Calculated properties

CoNi2Si2 (I4/mmm) was studied in PBEsol+SOC, where its density of electronic states g(E) within roughly 0.2 eV on either side of the Fermi level equals 0.768 states/eV per atom, its maximum atom-resolved spin moment equals 0.906 μB and its largest orbital moment magnitude on any atom equals 0.057 μB.
V6SnPb (Pm-3) (in the V6AlSn lattice) was studied in r2SCAN meta-GGA (remark: doubtful: the cells may be in different spin or electronic states, so their differences needn't come from the stated change), where its density of electronic states g(E) within roughly 0.2 eV on either side of the Fermi level equals 1.343 states/eV per atom, its G_VRH equals 30.12 GPa, its isotropic Young's modulus in the Voigt–Reuss–Hill (VRH) scheme equals 86.44 GPa, its elastic tensor component C11 equals 343.1 GPa, its elastic tensor component C12 equals 159.8 GPa and its elastic tensor component C44 equals 11.00 GPa.
Within N12, Ni3Pb4 (C2/m) is found to have a density of electronic states g(E) within roughly 0.2 eV on either side of the Fermi level of 0.523 states/eV per atom.
W3Au (Pm-3n) was studied in v2-sregTM (remark: doubtful), where its density of electronic states g(E) within roughly 0.2 eV on either side of the Fermi level equals 0.633 states/eV per atom.
IrB (iridium monoboride) (Cmcm) was studied in rev-vdW-DF2, where its density of electronic states g(E) within roughly 0.2 eV on either side of the Fermi level equals 0.121 states/eV per atom.
Zr2Mo2CN3 (Imm2) (+0.5% [010] uniaxial strain) was studied in r2SCAN meta-GGA, where its density of electronic states g(E) within roughly 0.2 eV on either side of the Fermi level equals 0.433 states/eV per atom, its E(ε) − E(0) equals 0.431 meV per atom and its axial stress under uniaxial loading (tensile positive) equals 2.675 GPa.
Within r2SCAN meta-GGA, Sc4SnTe3 (Pm-3m) (in the Sc4GeTe3 lattice) is found to have a density of electronic states g(E) within roughly 0.2 eV on either side of the Fermi level of 0.462 states/eV per atom, a G_VRH of 43.08 GPa, an isotropic Young's modulus in the Voigt–Reuss–Hill (VRH) scheme of 109.9 GPa, an elastic tensor component C11 of 196.1 GPa, an elastic tensor component C12 of 24.39 GPa and an elastic tensor component C44 of 26.09 GPa.
Within WC, ZrAg3 (Pm-3m) (in the VAg3 lattice) is found to have a density of electronic states g(E) within roughly 0.2 eV on either side of the Fermi level of 1.421 states/eV per atom and an average band velocity magnitude at EF of 2.609 10⁵ m/s.
Within DFT (PBEsol), Cu2AuIn (P4/mmm) is found to have a density of electronic states g(E) within roughly 0.2 eV on either side of the Fermi level of 0.285 states/eV per atom, an average band velocity magnitude at EF of 11.25 10⁵ m/s, a G_VRH of 37.34 GPa, an isotropic Young's modulus in the Voigt–Reuss–Hill (VRH) scheme of 102.7 GPa, an elastic tensor component C11 of 182.1 GPa and an elastic tensor component C12 of 111.3 GPa.
Ca2Li4Zn3Ga (P-4m2) was studied in r2SCAN meta-GGA (remark: doubtful), where its density of electronic states g(E) within roughly 0.2 eV on either side of the Fermi level equals 0.474 states/eV per atom.
Within DFT (PBEsol), Zr2W2N3 (C2/m) (+0.8% [100] uniaxial strain) is found to have a density of electronic states g(E) within roughly 0.2 eV on either side of the Fermi level of 0.252 states/eV per atom, an E(ε) − E(0) of 0.742 meV per atom and an axial stress under uniaxial loading (tensile positive) of 2.384 GPa.
Within r2SCAN meta-GGA, Ag5Al (Cmmm) is found to have a density of electronic states g(E) within roughly 0.2 eV on either side of the Fermi level of 0.284 states/eV per atom.
Within MS1, AuCu4Mg3Zn (Fmm2) is found to have a density of electronic states g(E) within roughly 0.2 eV on either side of the Fermi level of 0.289 states/eV per atom.
Ti2WP2 (P4/mbm) (on the lattice of Ti2WB2) was studied in rev-vdW-DF2, where its density of electronic states g(E) within roughly 0.2 eV on either side of the Fermi level equals 0.526 states/eV per atom.
AuIn2SnBi (P3m1) (+3% (0001) biaxial strain, out-of-plane dimension fixed) was studied in SCAN+rVV10, where its density of electronic states g(E) within roughly 0.2 eV on either side of the Fermi level equals 0.461 states/eV per atom, its E(ε) − E(0) equals 16.76 meV per atom and its ⟨σ∥⟩ (tension positive) equals 3.234 GPa.
HfNi2Si2 (I4/mmm) (-1% [110] uniaxial strain) was studied in HSE06 hybrid DFT, where its density of electronic states g(E) within roughly 0.2 eV on either side of the Fermi level equals 0.324 states/eV per atom.
Within r2SCAN+SOC, MoPtAu (Cmmm) (in the MoPdPt lattice) is found to have a density of electronic states g(E) within roughly 0.2 eV on either side of the Fermi level of 0.665 states/eV per atom.
Within DFT (PBEsol), YFeIn5 (P4/mmm) (remark: not the ground state) is found to have a density of electronic states g(E) within roughly 0.2 eV on either side of the Fermi level of 0.594 states/eV per atom, a degree of spin polarisation around EF of -45.15 % and a maximum atom-resolved spin moment of 0.932 μB.
Within BEEF-vdW, Fe6SnSi (R-3m) is found to have a density of electronic states g(E) within roughly 0.2 eV on either side of the Fermi level of 0.750 states/eV per atom, a degree of spin polarisation around EF of -18.03 % and a maximum atom-resolved spin moment of 2.495 μB.
Within r2SCAN meta-GGA, TaMoRuCo4Rh (Amm2) (-3% [100] uniaxial strain) is found to have a density of electronic states g(E) within roughly 0.2 eV on either side of the Fermi level of 0.734 states/eV per atom, an E(ε) − E(0) of 16.78 meV per atom and an axial stress under uniaxial loading (tensile positive) of -14.39 GPa.
Within sX-LDA, SrLaZn2Si2 (P-3m1) (+2.25% biaxial strain in the (0001) plane, other dimensions held) is found to have a density of electronic states g(E) within roughly 0.2 eV on either side of the Fermi level of 0.398 states/eV per atom.
ZrTaSe2Te2 (P-3m1) (at a pressure of 2 GPa) was studied in r2SCAN+rVV10+SOC, where its density of electronic states g(E) within roughly 0.2 eV on either side of the Fermi level equals 0.461 states/eV per atom.
FePd2Ni (P2/m) was studied in HSE06 hybrid DFT, where its density of electronic states g(E) within roughly 0.2 eV on either side of the Fermi level equals 0.303 states/eV per atom, its degree of spin polarisation around EF equals -33.29 % and its maximum atom-resolved spin moment equals 3.445 μB.
MoNi7 (P-6m2) ((0001) plane strained biaxially by -1%) was studied in HSE12s, where its density of electronic states g(E) within roughly 0.2 eV on either side of the Fermi level equals 0.590 states/eV per atom, its E(ε) − E(0) equals 2.912 meV per atom and its ⟨σ∥⟩ (tension positive) equals -4.487 GPa.